- Ta4Mo3(0001) surface (R-3m, rhombohedral), slab thickness = 19.6 Å: HSE06 electron work function 3.7 eV
- Ti3Mo2(0001) surface (R-3m, rhombohedral), slab thickness = 13.7 Å: N12 electron work function 3.3 eV
- YIr4Ga6(001) surface (I-42m, tetragonal), slab thickness = 13.8 Å: LDA electron work function 4.6 eV
- YZrAs(100) surface (P4/nmm, tetragonal), slab thickness = 8.1 Å: HSE06 electron work function 3.6 eV
- TiRh5(100) surface (Cmmm, orthorhombic), slab thickness = 5.7 Å: r²SCAN+D3(BJ) electron work function 4.7 eV
- Hf2InC(11-20) surface (R3m, rhombohedral), slab thickness = 9.8 Å: HSE12s electron work function 3.4 eV
- Sr3In4Ge2 (C2/m), (010) surface, 4.6 Å film: HSE06 electron work function 3.1 eV
- CaPd2Zn2(100) surface (I4/mmm, tetragonal), slab thickness = 8.2 Å: PBEsol electron work function 3.8 eV
- Pd6Al5(001) surface (Immm, orthorhombic), slab thickness = 19.3 Å: r²SCAN electron work function 4.8 eV
- MgNi4P2 (R-3m), (11-20) surface, 7.5 Å film: HSE06 electron work function 4.5 eV
- Hf3ZrCo2(110) surface (Pmc21, orthorhombic), slab thickness = 3.8 Å: HISS electron work function 3.0 eV
- Mo2RhNi(110) surface (Pmmm, orthorhombic), slab thickness = 6.6 Å: LDA electron work function 5.2 eV